Computed values

At the HSE06 level, the Al–Al complex (Al_Si–Al_Si) in quartz (SiO2) (space group P3221, no. 154) (most stable geometry for each charge state) (remark: not checked against measurements) shows a relaxation volume ΔV_rel of the 0 charge state of 27.0 Å3, a formation energy sensitivity to equibiaxial tensile strain in the (001) plane for the defect with charge 0, ∂E_form/∂ε of -146 meV/%, a minimum ∂E_form/∂ε over orientations, uniaxial tension along [100] with lateral relaxation, charge state 0 of -93 meV/% and a dE_f/dε for uniaxial stress ∥ [100] (ε > 0 in tension, q = 0, max. over orientations) of -28 meV/%. According to r2SCAN, the Ti–Al complex (Ti_Hf–Al_Hf) in ordered Hf0.5Zr0.5O2 (space group Pc, no. 7) (ordered alloy, lowest-energy configuration for each charge state) (remark: not checked against measurements) has a relaxation volume at charge -1, Fermi level at the top of the valence band of -4.8 Å3, a relaxation volume ΔV_rel of the -1 charge state, Fermi energy at the conduction band edge of -6.9 Å3, a dE_f/dε_∥ ((001) biaxial strain, tension positive, charge state -1, E_F = E_VBM) of 49 meV/% and a linear coefficient of E_f(ε) for uniaxial stress in the [100] direction, ε > 0 in tension, charge state -1, ε_F at the VBM of -26 meV/%.